Calculated properties

Within rigid-ion Morse (force field), BaSrTiSnO₆ [F4̄3m, No. 216] is found to have a G_VRH of 90.58 GPa, a VRH Young's modulus of 228.6 GPa, a maximum zone-centre vibrational frequency of the computational cell of 832.7 cm⁻¹, a polycrystalline Poisson's ratio ν (Hill average) of 0.262, a longitudinal sound velocity v_l (polycrystalline) of 6.734 km s⁻¹ and a transverse wave speed c_T in a polycrystalline solid of 3.825 km s⁻¹.
Ag₂Ga₄As₂SeS₃ [C2, No. 5] was studied in PBEsol, where its G_VRH equals 26.18 GPa, its VRH Young's modulus equals 69.48 GPa, its maximum zone-centre vibrational frequency of the computational cell equals 328.7 cm⁻¹, its mixing energy relative to AgGa₂AsSe₂ and AgGa₂AsS₂ in the I4̄m2 structure equals -0.486 meV atom⁻¹, its polycrystalline Poisson's ratio ν (Hill average) equals 0.327 and its longitudinal sound velocity v_l (polycrystalline) equals 4.460 km s⁻¹.
Within MACE-MPA-0 (machine-learned potential), Ta₄CN [C2/m, No. 12] is found to have a G_VRH of 101.5 GPa, a VRH Young's modulus of 271.3 GPa, a polycrystalline Poisson's ratio ν (Hill average) of 0.337, a longitudinal sound velocity v_l (polycrystalline) of 5.192 km s⁻¹, a transverse wave speed c_T in a polycrystalline solid of 2.576 km s⁻¹ and a Debye temperature from elastic constants of 360.9 K.
Within SevenNet-l3i5 (machine-learned potential), Hf₃ZrCo₄Ni₄In₄ [P4̄3m, No. 215] is found to have a G_VRH of 32.69 GPa, a VRH Young's modulus of 91.32 GPa, a maximum zone-centre vibrational frequency of the computational cell of 176.5 cm⁻¹, a mixing energy relative to HfCoNiIn and ZrCoNiIn in the F4̄3m structure of -0.548 meV atom⁻¹, a polycrystalline Poisson's ratio ν (Hill average) of 0.397 and a longitudinal sound velocity v_l (polycrystalline) of 4.296 km s⁻¹.
Al3Ga5P4As4 [P-1] was studied in PET-OMat-S (machine-learned potential), where its G_VRH equals 17.93 GPa, its VRH Young's modulus equals 48.83 GPa, its maximum zone-centre vibrational frequency of the computational cell equals 316.1 cm⁻¹, its polycrystalline Poisson's ratio ν (Hill average) equals 0.362, its longitudinal sound velocity v_l (polycrystalline) equals 4.138 km s⁻¹ and its transverse wave speed c_T in a polycrystalline solid equals 1.924 km s⁻¹.
BiSbSeTe₂ [Cm, No. 8] was studied in PET-OMat-S+D3(BJ) (machine-learned potential), where its G_VRH equals 17.65 GPa, its VRH Young's modulus equals 45.20 GPa and its polycrystalline Poisson's ratio ν (Hill average) equals 0.280.
Zr₄Cu₃ [I4/mmm, No. 139] was studied in EAM (force field), where its G_VRH equals 44.67 GPa, its VRH Young's modulus equals 114.6 GPa, its C11 equals 155.5 GPa, its C12 equals 62.58 GPa, its C13 equals 64.02 GPa and its C33 equals 110.4 GPa.
Y4Ga2SnGe3 [Cm] was studied in MACE-MPA-0 (machine-learned potential), where its G_VRH equals 33.51 GPa, its VRH Young's modulus equals 86.50 GPa, its maximum zone-centre vibrational frequency of the computational cell equals 196.8 cm⁻¹, its mixing energy relative to Y₂GaGe₂ and Y₂GaSn₂ in the Immm structure equals 14.65 meV atom⁻¹, its polycrystalline Poisson's ratio ν (Hill average) equals 0.291 and its longitudinal sound velocity v_l (polycrystalline) equals 4.345 km s⁻¹.